DFT results

Ag3VS4 (Pmn21), p-type transport by r²SCAN + spin-orbit coupling (remark: The undoped crystal's own electrons and holes change the coefficient by 10 μV/K or more up to 10¹⁸ per cm³ at 600 K and up to 10¹⁹ at 900 K, and the second set's often at heavier doping and lower temperature too. Those values hang on the gap, and on giving electrons and holes the same relaxation time. r2SCAN usually makes a gap too narrow. HSE06 gives these bands a gap of 1.38 eV) -> thermoelectric power at 300 K and a carrier density of 1e+18 cm⁻³ 497 μV K⁻¹, thermoelectric power at 300 K and a carrier density of 1e+19 cm⁻³ 304 μV K⁻¹, thermoelectric power at 300 K and a carrier density of 1e+20 cm⁻³ 143 μV K⁻¹, thermoelectric power at 300 K and a carrier density of 1e+21 cm⁻³ 31 μV K⁻¹